First-principles data

- Cu$_3$Ti$_4$W (space group P4/mmm): LDA magnetic moment per atom 0.17 μB/atom
- ScMn2In4 (space group I4/mmm): HISS magnetic moment per atom 1.21 μB/atom
- IrNa$_4$S$_4$ (space group C2/m): HSE06 (remark: not the ground state) magnetic moment per atom 0.33 μB/atom
- FeGaRh$_2$ (space group P4/mmm): SCAN+rVV10 magnetic moment per atom 1.10 μB/atom
- Ba3SrMn2O6 (space group C2): HSE06 magnetic moment per atom 0.58 μB/atom
- CsNiO2 (space group Cmcm), spins alternating (001) planes: r2SCAN magnetic moment per atom 0.00 μB/atom
- Ag$_3$NaTe$_4$V (space group P$\bar{4}$3m): PBEsol magnetic moment per atom 0.11 μB/atom
- F$_4$MnZn (space group Pnc2): HSE06 (remark: not the ground state) magnetic moment per atom 0.83 μB/atom
- Al$_2$CoCrPt$_2$Ti$_2$ (space group Pmmm), +1.5% uniaxial strain parallel to [100]: v2-sregTM magnetic moment per atom 0.13 μB/atom
- SeV (space group P6$_3$/mmc), +2.4% (10$\bar{1}$0) biaxial strain: r2SCAN (remark: not the ground state) magnetic moment per atom 1.50 μB/atom
- CoIrMnSn (space group F$\bar{4}$3m), +2% [110] uniaxial strain, lateral dimensions fixed: PBEsol magnetic moment per atom 1.25 μB/atom
- Ce$_2$FeGe$_4$ (space group Amm2), +2% uniaxial strain parallel to [100]: r2SCAN magnetic moment per atom 0.29 μB/atom
- CdMnS$_2$ (space group P$\bar{4}$m2): r2SCAN (remark: not the ground state) magnetic moment per atom 1.25 μB/atom
- Cu$_7$Nb (space group Fm$\bar{3}$m): r2SCAN magnetic moment per atom 0.23 μB/atom
- HfS$_6$TiV (space group P312): rev-vdW-DF2 magnetic moment per atom 0.11 μB/atom
- Ta4Co (space group I4/m): r2SCAN magnetic moment per atom 0.25 μB/atom